{"formula": "unsupported 8-cation-layer (011) slab cleaved from ferroelectric o-Hf0.5Zr0.5O2 (Pca21)", "case": "polarized along c, alternating planes of hafnium and zirconium, 2 oxygen per 37 Å² of each face exchanged for 2 fluorine apiece", "xc": "r2SCAN+rVV10", "remark": "not checked against measurements; includes the effect of the field from its faces' net charge; rough, as the bare film leaves this phase", "formation energy of the F-substituted slab from the clean slab and HF with loss of H2O, per O replaced by 2 F (negative if favourable) [eV]": -2.100}